Crystal & Space group & System & Functional & Remark & Result \\
\hline
amorphous InZnO_x (In/Zn = 1/2) & - & Zn atom (bonded to 4 O; 3.51 Å from the defect) at an O vacancy holding two H (charge 0; as two H on metals; the missing O was bonded to 4 In; nearest metals In at 2.3 Å, In at 2.6 Å, In at 2.6 Å, In at 2.8 Å and Zn at 3.0 Å) & r2SCAN meta-GGA & such values missed their lab check; a learned potential made the glass & quadrupole coupling C_Q of ⁶⁷Zn 32.3 MHz; field-gradient asymmetry η 0.58 \\
porous organosilicate glass (SiCOH) with two methyl groups to three Si (modelled as Si27C18O45H54) & - & reaction Si-O + HF → Si-F + H-O of one molecule with one Si-O bond, at one 1.64 Å bond picked for a low transition state, with the attacked Si bonded to 3 O and 1 C, and the leaving O to 2 Si at an angle of 128° to the bond & r2SCAN+rVV10 & this method missed its lab check on reaction energies; the glass is a bond-switching model & free energy of reaction (each gas at 1 bar, 25 °C) -0.19 eV; free energy of reaction (each gas at 1 bar, 400 °C) 0.34 eV; free energy of reaction (each gas at 1 bar, 900 °C) 1.00 eV \\
RuCl2(CO)* dissociation to RuCl2* + CO* over the Ru/Si-terminated CsCl-type RuSi(110) slab & - & - & rev-vdW-DF2 & - & Ru-C distance in the transition state (breaking bond) 2.13 Å; magnitude of the transition state's imaginary frequency (rigid slab) 88 cm-1; net Bader charge on the adsorbate in the transition state -1.11 e; zero-point correction to the forward barrier -0.04 eV \\
the gas-phase reaction Ru(dmpd)2 + H2 → Ru(dmpd)H + Hdmpd & - & dmpd: 2,4-dimethylpentadienyl & PBE0-D3(BJ) & not checked against measurements; the saddle lies below the separated products; oxidative addition wasn't searched & activation enthalpy at 298 K (one step, from separated reactants) 99.5 kJ/mol; activation entropy at 298 K and 1 bar (one step, from separated reactants) -107 J/(mol K) \\
amorphous InGaZnO4 & - & Ga atom (bonded to 4 O; 3.63 Å from the defect) at an O vacancy (charge 0; the missing O was bonded to 1 Ga and 3 Zn; nearest metals Ga at 1.5 Å, Zn at 1.5 Å, Zn at 2.6 Å, Zn at 2.7 Å and Ga at 3.6 Å) & LAK on r2SCAN geometries & such values missed their lab check; a learned potential made the glass & quadrupole coupling C_Q of ⁷¹Ga -23.7 MHz \\
elementary step RhF4* + * → RhF3* + F* on Rh(111) & - & - & RPBE//rev-vdW-DF2 & this method puts whole depositions too far uphill & reaction energy (each species adsorbed separately) 0.00 eV \\
Dy2O3 & Ia-3 & interstitial N & r2SCAN with HSE06 band edges & a lower state may be missing; the guest may have taken a host atom's site; the host's gap may be too narrow; 4f levels left out & transition level above valence band (-1/-3) 3.41 eV; transition level below conduction band (-1/-3) 2.04 eV \\
P42/nmc-phase Hf0.5Zr0.5O2 whose cation sites are 6.25% Sr and whose O sites are 3.12% vacant, the vacancies compensating the dopant & - & clamped to the polar phase's (001) plane at -2% biaxial strain, in its own lowest orientation, one quasi-random Hf15Zr15Sr2O62 cell & r2SCAN+rVV10 & not checked against measurements; the tetragonal cell is distorted, and is tetragonal only on average & shortest edge of the pseudocubic cell 4.945 Å; middle edge of the pseudocubic cell 5.169 Å; longest edge of the pseudocubic cell 5.216 Å \\